Formula & Space group & Case & Method & Remark & Result \\
\hline
one Be atom dissolved in the fluorosilicate dielectric (SiOF) with 7% F & - & charge 0, mean over cells' lowest sites & DD-PBE0 on r²SCAN geometries & not checked against measurements; the glass is a bond-switching model & E_sol (ref. free Be atom) -2.79 eV \\
Mo₃Al & Pm3̄n & molybdenum-site cobalt, rich limits set by the pure elements or spontaneous vacancies, ignoring other compounds & PBEsol on r²SCAN geometries & not checked against measurements & Co impurity formation energy in the Mo-rich limit, referenced to bulk Co 1.05 eV; Co impurity formation energy in the Al-rich limit, referenced to bulk Co 0.73 eV \\
Ti₂AlC & P6₃/mmc & aluminum-site lanthanum & PBEsol on r²SCAN geometries & not checked against measurements & solution energy of La relative to bulk La and bulk Al 1.79 eV \\
Ta₅N₆ & P6₃/mcm & tantalum-site rhodium, the lowest of the inequivalent sites & RPBE on r²SCAN geometries & not checked against measurements & solution energy of Rh relative to bulk Rh and bulk Ta 3.05 eV \\